First-principles data

According to HSE06, a rhombohedral NiIr<sub>4</sub>(10-11) slab (space group R-3m, No. 166) (9.3-Å-thick slab) (remark: doubtful: it includes the strain energy of another functional's geometry) has a surface energy of 3.20 J/m2.
According to LDA, a tetragonal Ag<sub>5</sub>Pd<sub>4</sub>(001) slab (space group I4/mmm, No. 139) (7.9-Å-thick slab) (remark: doubtful: it includes the strain energy of another functional's geometry) has a surface energy of 1.77 J/m2.
At the r2SCAN level, a hexagonal Al<sub>3</sub>In<sub>2</sub>PdY<sub>3</sub>(10-10) slab (space group P-62m, No. 189) (18.5-Å-thick slab) shows a surface energy of 1.22 J/m2.
At the MS-PBEl level, the (111) surface of UAl3 (space group Pm-3m) (12.2 Å film) (remark: not the ground state; doubtful: it includes the strain energy of another functional's geometry) shows a surface energy of 1.64 J/m2.
According to WC, a monoclinic WZnO<sub>4</sub>(010) slab (space group P2<sub>1</sub>/c, No. 14) (11.7-Å-thick slab) (remark: doubtful: it includes the strain energy of another functional's geometry) has a surface energy of 0.58 J/m2.
According to BEEF-vdW, a triclinic SnPd<sub>8</sub>As<sub>2</sub>(100) slab (space group P-1, No. 2) (13.4-Å-thick slab) (remark: doubtful: it includes the strain energy of another functional's geometry) has a surface energy of 1.05 J/m2.
At the LDA level, the (100) surface of Ba2Au2Sn (space group Immm) (9.5 Å film) shows a surface energy of 0.91 J/m2.
According to PBEsol, an orthorhombic Ni<sub>4</sub>CoFe(110) slab (space group Pmm2, No. 25) (8.0-Å-thick slab) has a surface energy of 2.38 J/m2.
According to r2SCAN+SOC, a tetragonal TaNa<sub>3</sub>S<sub>4</sub>(100) slab (space group I-42m, No. 121) (6.2-Å-thick slab) (remark: doubtful: it includes the strain energy of another functional's geometry) has a surface energy of 0.22 J/m2.
At the LDA level, a tetragonal CuPdHf(110) slab (space group P4/mmm, No. 123) (9.5-Å-thick slab) (remark: doubtful: it includes the strain energy of another functional's geometry) shows a surface energy of 1.87 J/m2.
According to PET-MAD-S 1.6 (machine-learned potential), an orthorhombic MoZrGe(010) slab (space group Pnma, No. 62) (7.1-Å-thick slab) has a surface energy of 2.37 J/m2.
According to PET-MAD-S 1.6 (machine-learned potential), a cubic AlRuNbMg(110) slab (space group F-43m, No. 216) (8.8-Å-thick slab) has a surface energy of 1.64 J/m2.
At the r2SCAN level, an orthorhombic TaZr<sub>2</sub>Ge<sub>6</sub>(001) slab (space group C222, No. 21) (20.8-Å-thick slab) shows a surface energy of 1.56 J/m2.
At the r2SCAN+D3(BJ)-ATM level, an orthorhombic RuMo<sub>5</sub>Nb<sub>6</sub>(001) slab (space group Immm, No. 71) (20.3-Å-thick slab) shows a surface energy of 3.14 J/m2.
At the HSE06 level, the (110) surface of Y5SnS4 (space group I4/m) (12.5 Å film) (remark: doubtful: it includes the strain energy of another functional's geometry) shows a surface energy of 0.88 J/m2.
At the LDA level, a monoclinic Zr<sub>8</sub>N<sub>2</sub>O(010) slab (space group C2/m, No. 12) (7.6-Å-thick slab) (remark: doubtful: it includes the strain energy of another functional's geometry) shows a surface energy of 2.43 J/m2.
According to r2SCAN, a tetragonal CrV<sub>2</sub>Ti(110) slab (space group P4/mmm, No. 123) (8.3-Å-thick slab) has a surface energy of 2.33 J/m2.
According to HSE06, the (001) surface of FeAu4 (space group I4/mmm) (9.9 Å film) (remark: doubtful: it includes the strain energy of another functional's geometry) has a surface energy of 0.86 J/m2.
At the r2SCAN+rVV10 level, the (110) surface of La2Ni2Au (space group Cmmm) (11.3 Å film) shows a surface energy of 1.40 J/m2.
At the HSE06 level, a tetragonal Ir<sub>3</sub>V<sub>2</sub>Mg(110) slab (space group P4/mmm, No. 123) (9.9-Å-thick slab) (remark: doubtful: it includes the strain energy of another functional's geometry) shows a surface energy of 2.52 J/m2.
At the r2SCAN level, a hexagonal Al<sub>3</sub>Rh(0001) slab (space group P6<sub>3</sub>/mmc, No. 194) (7.7-Å-thick slab) shows a surface energy of 1.53 J/m2.
At the HSEsol level, the (110) surface of IrRhZnSn (space group F-43m) (4.4 Å film) (remark: doubtful: it includes the strain energy of another functional's geometry) shows a surface energy of 1.75 J/m2.
According to MACE-MPA-0 (machine-learned potential), a cubic BaB<sub>6</sub>(110) slab (space group Pm-3m, No. 221) (6.0-Å-thick slab) has a surface energy of 1.79 J/m2.
At the HSE06 level, a hexagonal ZrHf<sub>3</sub>Mg<sub>3</sub>(0001) slab (space group P6<sub>3</sub>/m, No. 176) (7.4-Å-thick slab) (remark: doubtful: it includes the strain energy of another functional's geometry) shows a surface energy of 1.41 J/m2.